Calculated properties

We ran r2SCAN on CdZnO2 (space group P3m1) and found that its minimum Zn–O interatomic distance is 1.88 Å and its minimum Cd–O interatomic distance is 2.17 Å.

We ran r2SCAN on SrYAuSe2S (space group Cmcm) and found that its minimum Au–S interatomic distance is 2.56 Å, its minimum Au–Se interatomic distance is 2.59 Å, its minimum Y–S interatomic distance is 2.84 Å and its minimum Sr–S interatomic distance is 3.02 Å.

When the cobalt vanadium sulfide CoV3S6 (space group P6_322) is calculated with r2SCAN, the minimum V–S interatomic distance is 2.34 Å and the minimum Co–S interatomic distance is 2.36 Å.

When C10H12N2O5 (space group P2_1) is calculated with r²SCAN+rVV10, the minimum H–O interatomic distance is 0.98 Å, the minimum H–N interatomic distance is 1.03 Å, the minimum C–H interatomic distance is 1.08 Å, the minimum C–O interatomic distance is 1.22 Å, the smallest carbon–carbon separation d_min is 1.36 Å and the minimum C–N interatomic distance is 1.37 Å.

We ran r2SCAN on the La-Al compound La6Al7 (space group R-3m) and found that its smallest aluminum–aluminum separation d_min is 2.87 Å and its smallest lanthanum–lanthanum separation d_min is 3.08 Å.

When MnCrGeO6 (space group P4_2nm) is calculated with r²SCAN+U, the minimum Ge–O interatomic distance is 1.88 Å, the minimum Mn–O interatomic distance is 1.88 Å and the minimum Cr–O interatomic distance is 1.89 Å.

We ran r2SCAN on yttrium pyrogermanate (space group P-1) and found that its minimum Ge–O interatomic distance is 1.72 Å and its minimum Y–O interatomic distance is 2.22 Å.

When the La-Cu-In-Ga compound La2Cu4InGa3 (space group P-4m2) is calculated with r2SCAN, the minimum Cu–Ga interatomic distance is 2.44 Å, the minimum Cu–In interatomic distance is 2.61 Å and the minimum La–Cu interatomic distance is 3.24 Å.

When LaRhPdSnSb (space group P4/nmm) is calculated with r2SCAN, the minimum Pd–Sb interatomic distance is 2.61 Å, the minimum Rh–Sb interatomic distance is 2.64 Å, the minimum Pd–Sn interatomic distance is 2.70 Å and the minimum La–Sb interatomic distance is 3.40 Å.

When La4GeSbN (space group Cmcm) is calculated with r²SCAN+rVV10, the minimum La–N interatomic distance is 2.47 Å, the minimum La–Ge interatomic distance is 3.19 Å and the minimum La–Sb interatomic distance is 3.20 Å.

We ran r2SCAN on the V-Pt-Ga compound V12Pt3Ga (space group Pmmm) and found that its smallest vanadium–vanadium separation d_min is 2.34 Å, its minimum V–Ga interatomic distance is 2.66 Å and its minimum V–Pt interatomic distance is 2.66 Å.

When the Ba-Sr-In compound Ba3SrIn (space group Pmma) is calculated with r2SCAN, the minimum Ba–In interatomic distance is 3.63 Å and the smallest strontium–strontium separation d_min is 4.29 Å.